With rev-vdW-DF2 with spin-orbit coupling, we obtain for a 5-layer stack of MoS2 in AbA CaC BcB AbA BaB stacking (stacking order: bottom → top, anions: uppercase) (remark: not checked against measurements) an avg. ESP at layer 2 atoms minus avg. ESP at layer 1 atoms (bottom-up numbering) of 71.3 mV, an avg. ESP at layer 3 atoms minus avg. ESP at layer 2 atoms (bottom-up numbering) of 63.2 mV, an avg. ESP at layer 4 atoms minus avg. ESP at layer 3 atoms (bottom-up numbering) of 61.5 mV and an avg. ESP at layer 5 atoms minus avg. ESP at layer 4 atoms (bottom-up numbering) of -9.0 mV.
Calculations on an O atom (bonded to 4 Hf at 2.06 to 2.81 Å; 4.6 Å into the monoclinic HfO2(010) from the electrode's outer plane) in a stack of monoclinic HfO2(010) between TiN(001) electrodes with 7.5 more O per nm² with r²SCAN ΔSCF (remark: atoms' shifts narrowly missed their lab check; one small model of the interface; the shift's zero is unsure by a few tenths of an eV) yield an O 1s binding energy shift relative to the average in monoclinic HfO2(010) at 3 to 5.5 Å from the metal of -0.03 eV.
Calculations on Mn at the Σ11 (113)[1-10] symmetric tilt grain boundary in fcc Rh (substituting for Rh, 8.35 solute atoms per nm²) with r²SCAN + Landauer transport (remark: this method missed its lab check on pure metals' clean boundaries; what a magnetic solute adds depends strongly on the functional; may not be converged) yield a spin-up specific resistance of 0.675 fΩ m² and a RA_↓ of 1.58 fΩ m².
With HSE06 on r²SCAN+rVV10 geometries, we obtain for polar orthorhombic (Pca21) Hf0.5Zr0.5O2 with Y on 6.25% of the cation sites, Ce on 3.12% of the cation sites and compensating vacancies on 1.56% of the O sites (stress-free, one quasi-random Zr15Hf14Y2CeO63 cell, uniform polarization reversal with the polar and spacer layers swapping roles) a theoretical bandgap (at the transition state) of 3.85 eV.
Calculations on RuAl (space group Pm-3m) (constant hydrostatic P = 4 GPa, tension ∥ [111], other σij relaxed, σ and ε referenced to the state under P alone) with DFT (r2SCAN) (remark: run without spin, though a magnetic state lies lower at the highest stress) yield an enthalpy change ΔH at a tensile strain of 1% of 1.4 meV/atom, an enthalpy change ΔH at a tensile strain of 2.5% of 8.2 meV/atom, an enthalpy change ΔH at a tensile strain of 5% of 30.3 meV/atom, an enthalpy change ΔH at a tensile strain of 7.5% of 63.0 meV/atom, an enthalpy change ΔH at a tensile strain of 10% of 103.3 meV/atom and an enthalpy change ΔH at a tensile strain of 12.5% of 148.7 meV/atom.
Calculations on the etch step (*Si)2(*SiBr)SiBr → (*Si)2SiBr2 + *Si (Br moving from its neighbour; once the site has reacted with 1 Br2) on clean Si(100) p(2×2) with asymmetric dimers (periodic surface cell, 1.18 nm² in area) with r²SCAN+rVV10 yield a r(Si-Br) at the TS, bond formed of 2.38 Å, an interatomic Si-Br distance in the activated complex (bond cleaved by the reaction) of 2.72 Å and a lower bound on ν‡, the imaginary frequency at the saddle point of 119 1/cm.
Calculations on an In atom (bonded to 5 O; to 6 O without the defect; 2.32 Å from the defect) at an O vacancy (charge +2; the missing O was bonded to 3 In and 1 Ga; nearest metals Ga at 2.2 Å, In at 2.2 Å, In at 2.3 Å, In at 2.6 Å and Ga at 3.4 Å) in amorphous InGaZnO4 (a-InGaZnO4) with DFT (r2SCAN) (remark: not checked against measurements; a learned potential made the glass; without the cell's charged background, about 0.2 eV higher per unit of positive charge; with the core hole its sign may differ) yield an In 1s BE shift (initial state only) vs. mean In BE of the defect-free film of 0.31 eV and a defect-induced initial-state shift in the In 1s binding energy of the same atom of -0.04 eV.
With ωB97X-D3(BJ), we obtain for gaseous AlMe2(vinyl)⁻ (doublet, anion of: dimethyl(vinyl)aluminium) (remark: the ion is at best metastable) a shortest center-to-ligand Al-C distance of 2.002 Å, a longest Al–C distance from the central atom to a ligand of 2.011 Å, a smallest angle between two Al–C bonds at the same Al atom of 110 deg and a largest ∠C–Al–C of 112 deg.
With PW6B95-D3(BJ)//ωB97X-D3(BJ), we obtain for the gas-phase reaction MoOF4 + Si(NH2)(OSiH3)3 → Mo(OSi(OSiH3)3)(NH2)F4 (second reactant: a molecular model of an amino group on oxide; surface modeled: silicon oxynitride) (remark: not checked against measurements) a heat of reaction ΔH at 298 K of -30.2 kJ mol⁻¹.
Calculations on the reaction [C5H7O2]* + Mo(cht)(CO)3 → [C5H7O2]Mo(cht)(CO)2* + CO (Mo(cht)(CO)3 = tricarbonyl(cycloheptatriene)molybdenum) at a full inhibitor layer of acetylacetone (enol) (bound by Hacac + NH2* → C5H7O2* + NH3; 3.4 per nm²), less one molecule per cell, on amorphous Si3N4 film surface with NH2 and NH site densities of 4.3 and 4.3 nm⁻², respectively (lateral cell area 1.16 nm², under 10 Pa of gas) with transition-state theory on ωB97M-V//r²SCAN+rVV10 (remark: not checked against measurements; an unconfirmed saddle; its edge-sharing tetrahedra may be unusually reactive; one patch of a glass that a learned potential made; the slab has a lower form; with estimated vibrations) yield a log10 of the net turnover frequency in s⁻¹ at 150 °C, neglecting competing reactions of -11.5, a log10 of the net turnover frequency in s⁻¹ at 250 °C, neglecting competing reactions of -9.4 and a log10 of the net turnover frequency in s⁻¹ at 350 °C, neglecting competing reactions of -8.0.
With LAK on r²SCAN geometries, we obtain for a Ga atom (bonded to 4 O; 3.40 Å from the defect) at interstitial H (charge +1; as a hydroxyl; nearest metals Zn at 2.5 Å, Zn at 2.6 Å, In at 2.6 Å, In at 2.6 Å and In at 2.8 Å) in amorphous InGaZnO_x (In/Ga/Zn molar ratio 5/1/6) (remark: such values missed their lab check; a learned potential made the glass) a C_Q (e²qQ/h) of ⁷¹Ga of 23.0 MHz.
With r²SCAN-D4//ωB97X-D3(BJ), we obtain for the gas-phase electron-impact dissociative ionization (SiF3)2O + e⁻ → SiF3OSiF2⁺ (rearranged) + F + 2e⁻ (parent molecule: hexafluorodisiloxane) (remark: not checked against measurements) a thermodynamic threshold energy at 0 K of 15.28 eV.
Calculations on F at the O position (F_{O}) in monoclinic HfO2 (charge -1, on the O site with 3 Hf at 2.04 to 2.14 Å, atom: F with 3 Hf at 2.16 to 2.26 Å and 6 O at 2.48 to 2.78 Å, part of the defect) with r²SCAN ΔSCF (remark: such values missed their lab check, which had only other elements; less sure, as charge may have moved towards the hole) yield a F 1s BE shift referenced to the fluorine-on-oxygen defect with charge +1 of -0.72 eV and a final-state contribution to the F 1s core-level shift relative to F on the O site in charge state +1 of -0.12 eV.
Calculations on the P21/c monoclinic phase of HfO2 with Ce dopants occupying 12.5% of cation sites (film constrained in plane to the (001) net of the polar phase, biaxially strained by +2%, own lowest-energy orientation, alloy modeled by one Hf28Ce4O64 SQS) with r²SCAN+rVV10 (remark: not checked against measurements) yield a minimum pseudocubic lattice parameter of 5.171 Å, a middle pseudocubic lattice parameter of 5.174 Å and a longest edge of the pseudocubic cell of 5.378 Å.
Calculations on the vapor-phase elimination of atomic H from InH2Br to give InHBr with PBE0-D3(BJ)//ωB97X-D3(BJ) (remark: not checked against measurements) yield a BDE at 0 K of 2.77 eV.
Calculations on interstitial H near the interface of monoclinic HfO2(001) on amorphous SiO2 (4.4 Å into the amorphous SiO2 from interface 2, bonded to 1 O at charge +1, bonded to 1 Si at charge -1, Fermi level at the VBM of monoclinic HfO2, against H2 molecules) with HISS (remark: one site in one model; not checked against measurements) yield a defect formation energy in charge state 0 of 2.35 eV and a defect formation energy in charge state -1 of 5.68 eV.
Calculations on the gas-phase electron-impact dissociative ionization ZrF4(CO) + e⁻ → F⁺ + ZrF3(CO) + 2e⁻ with PBE0-D3(BJ)//ωB97X-D3(BJ) (remark: not checked against measurements) yield a thermodynamic threshold energy at 0 K of 23.55 eV.
With DFT (r2SCAN), we obtain for an O atom (neighbours Zn at 1.88 Å (which has 3 O), Zn at 1.98 Å (4 O), Zn at 2.07 Å (4 O), In at 2.17 Å (6 O); 3.48 Å from the defect) at an O vacancy holding one H (charge -1; as H on metal; the missing O was bonded to 2 In and 2 Zn; nearest metals In at 1.7 Å, Zn at 1.9 Å, Zn at 2.0 Å, Zn at 2.6 Å and Zn at 3.3 Å) in amorphous InGaZnO_x (In/Ga/Zn molar ratio 1/1/2) (remark: such values missed their lab check; a learned potential made the glass; it may ionize in a larger cell; metals trap two of the electrons, and in HSE06 such forms are almost never as stable as charge +1; includes a lasting rearrangement of the glass) a ¹⁷O quadrupole coupling C_Q (eQV_zz/h) of 1.94 MHz and an asymmetry parameter of the nuclear quadrupole interaction of 0.43.
Calculations on the V–Rh pair (neutral atoms, isolated) (lowest electronic state found, relative to the separated-atom limit) with scalar-relativistic CCSD(T) (remark: not checked against measurements) yield an E_int at R = 0.3 Å of 6946.2 eV, an E_int at R = 0.35 Å of 4648.3 eV, an E_int at R = 0.4 Å of 3245.4 eV, an E_int at R = 0.45 Å of 2332.6 eV, an E_int at R = 0.5 Å of 1716.3 eV and an E_int at R = 0.7 Å of 534.2 eV.
Calculations on the gas-phase reaction SI → S + I with a collision-limit estimate on r²SCAN-D4//PBE0-D3(BJ) (remark: not checked against measurements; spin-orbit coupling is treated only roughly) yield a log10 of an upper bound on the high-pressure rate constant in s⁻¹ at 200 °C of -10.6, a log10 of an upper bound on the high-pressure rate constant in s⁻¹ at 300 °C of -6.1 and a log10 of an upper bound on the high-pressure rate constant in s⁻¹ at 400 °C of -3.0.
With PBE0-D3(BJ) on r²SCAN+rVV10 geometries, we obtain for the reaction Si-O + H2 → Si-H + H-O of one molecule with one Si-O bond in phosphosilicate glass with one P to eight Si (modelled as Si32P4O74) (at one 1.63 Å bond picked as typical, with the attacked Si bonded to 4 O, and the leaving O to 2 Si at an angle of 130° to the bond) (remark: the same calculation in r2SCAN+rVV10 missed its lab check on reaction energies; the glass is a bond-switching model) an energy of reaction from the separated gas molecule and glass, negative when energetically favored of 1.35 eV.
With ωB97X-V, we obtain for the transition state of the gas-phase reaction MoOF4 + Si(NH2)4 → Mo(OSi(NH2)3)(NH2)F4 (singlet path; second reactant: a molecular model of an amino group; surface modeled: silicon nitride) a magnitude of the imaginary vibrational frequency of 218 1/cm and a sum of Hirshfeld atomic charges Σq over the fragment from reactant 1 of -0.12 e.
Calculations on the vacancy–Ge complex (V_{Ga}–Ge_{Ga}) in wurtzite GaN (ground-state configuration in each charge state) with DFT (r2SCAN) (remark: not checked against measurements) yield a P_min (q = 0), lowest principal value of the elastic dipole tensor Pij (P > 0 for expansion) of -0.4 eV, an intermediate principal elastic dipole component, charge 0 (sign convention: positive = expansive) of -0.2 eV and a largest principal value of the elastic dipole tensor in charge state 0 (positive for lattice expansion) of 3.4 eV.
Calculations on the reaction AlH2* + CuCl* → AlH2Cl* + Cu* on Cu(111) with RPBE//rev-vdW-DF2 (remark: the saddle is only one stage's, and another may be higher; a lower minimum lies just before the saddle; DFT didn't follow the whole path; the top lies below the separated reactants or products) yield a transition-state energy relative to the separately adsorbed reactants of -0.27 eV.
With transition-state theory on r²SCAN+rVV10, we obtain for the reaction Al-O + H2O → Al-OH + H-O of one molecule with one Al-O bond in amorphous Al3O3N (at one 1.79 Å bond picked as typical, with the attacked Al bonded to 2 O and 2 N, and the leaving O to 3 Al at angles of 89° and 131° to the bond) (remark: not checked against measurements; a learned potential made the glass; other bonds change too; may be several orders of magnitude too high; the search is unsure in glasses with a metal; rough, as the saddle's unstable mode wasn't resolved; the attacked bond doesn't fully break; no tunnelling or back reaction) a base-10 logarithm of the per-bond reaction rate in s⁻¹ under equilibrium with the gas phase (p = 1 bar, T = 25 °C) of -25.9.
Calculations on a 4-atom tungsten cluster on the α-cristobalite SiO2(101) surface functionalized with 4.9 Si-CH3 groups/nm² (best structure from the search, no reaction with the substrate) with DFT-PBEsol (remark: the same calculation in r2SCAN+rVV10 missed its lab check) yield a per-atom energy with the bulk metal as zero of 4.54 eV, an Eb/n relative to isolated gas-phase atoms (positive = bound) of 4.60 eV and a ΔE of fission into supported clusters of size 2 and 2 of 6.32 eV.
Calculations on gaseous TiCpMe3⁻ (doublet, anion of: (cyclopentadienyl)trimethyltitanium) with ωB97X-D3(BJ) yield a net Hirshfeld charge on the Ti atom of 0.32 e, a net Hirshfeld charge on the C₅H₅ ligand of -0.30 e, a net charge on each methyl ligand from Hirshfeld population analysis of -0.35 e, an unpaired spin population on titanium from Hirshfeld analysis of 0.87, an integrated spin density on the cyclopentadienyl moiety (Hirshfeld partitioning) of 0.07 and a Hirshfeld spin population per CH3 ligand of 0.03.
With rev-vdW-DF2//PBE0-D3(BJ), we obtain for the gas-phase reaction Al(CH3CH(CH2)CH3)2(N(CH3)2) → Al(CH3CH(CH2)CH3)(N(CH3)2)(CH3) + CH3CHCH2 (remark: the same calculation in ωB97M-V missed its lab check on main-group barriers) a one-step enthalpy of activation, 298 K of 155.8 kJ mol⁻¹.
Calculations on the vapor-phase abstraction reaction of SiH2(CH3)2 with bromine atoms producing SiH(CH3)2 and HBr with ωB97M-V//ωB97X-D3(BJ) yield a heat of reaction ΔH at 298 K of 37.3 kJ mol⁻¹, a reaction Gibbs energy ΔrG at 100 °C and 1 bar of 24.6 kJ mol⁻¹, a reaction Gibbs energy ΔrG at 200 °C and 1 bar of 21.1 kJ mol⁻¹, a reaction Gibbs energy ΔrG at 300 °C and 1 bar of 17.7 kJ mol⁻¹ and a reaction Gibbs energy ΔrG at 400 °C and 1 bar of 14.4 kJ mol⁻¹.
Calculations on an isolated pair of neutral Ba and Pt atoms (lowest electronic state found, head-on collision, by centre-of-mass energy) with scalar-relativistic MP2 (remark: not checked against measurements; lacks spin-orbit coupling, which matters here) yield a r_min(E = 1 eV) of 1.848 Å, a r_min(E = 3 eV) of 1.797 Å, a r_min(E = 10 eV) of 1.678 Å, a r_min(E = 30 eV) of 1.502 Å and a r_min(E = 100 eV) of 1.260 Å.
Calculations on wurtzite ZnO doped with Ti (2.08% of cation sites), charge-compensated by cation vacancies (2.08% of cation sites) (stress-free, Zn46TiO48 SQS supercell, one configuration) with hybrid DFT (HSE06) (remark: not checked against measurements) yield an ε11^S (static, ⊥ c) of 8.38 and an ε∥(0) for E ∥ c at fixed strain of 9.55.
Calculations on fcc Ca with DFT (r2SCAN) (remark: not checked against measurements) yield a ρ₀λ figure of merit in the constant-mean-free-path approximation of 12.7 ×10⁻¹⁶ Ω m².